Calculated properties

| Crystal | Case | Method | Remark | Result |
|---|---|---|---|---|
| reaction Ru(cyclo[CH2CHCHCHCHCH])* → Ru* + cyclo[CH2CHCHCHCHCH]* on Ru(0001) precovered with 9.8 O per nm² | 1.02 nm² cell | rev-vdW-DF2 | this method missed its lab check on clean surfaces' barriers; the layer rearranges into a higher form than its reference, and a lower one may exist; an adsorbed state may be short-lived; the barrier may be too high, as the path starts above the reactants' lowest state; DFT didn't follow the whole path | reverse activation energy relative to the separately adsorbed products 1.89 eV |
| gas-phase dissociative electron attachment e⁻ + WOCl4(NCMe) → WOCl4⁻ + MeCN | NCMe: acetonitrile | B2GP-PLYP-D3(BJ)//ωB97X-D3(BJ) | not checked against measurements | 0 K thermochemical threshold energy -2.73 eV |
| amorphous Al2O3 with 7.2×10¹⁴ OH/cm² | reaction O-H* + Mo(NtBu)2(NMe2)2 → O-Mo(NtBu)2(NMe2)* + HNMe2 (Mo(NtBu)2(NMe2)2 = bis(tert-butylimido)bis(dimethylamido)molybdenum) at a full inhibitor layer of acetylacetone (enol) (bound by Hacac + OH* → C5H7O2* + H2O; 3.6 per nm²), 1.11 nm² cell | r2SCAN+rVV10 | not checked against measurements; a surface atom is drawn up, over an unknown barrier; an unconfirmed saddle; one patch of a glass that a learned potential made; the slab has a lower form | energy of the transition state with respect to the separated reactants 0.82 eV; inhibitor-induced shift in transition-state energy (inhibited minus uninhibited surface, each at its best site) 2.00 eV |
| isolated neutral Ar–W diatomic system | lowest electronic state found, relative to the separate atoms | scalar-relativistic LDA | not checked against measurements | V(r = 0.7 Å) 580.6 eV; V(r = 0.8 Å) 352.4 eV; V(r = 0.9 Å) 217.7 eV |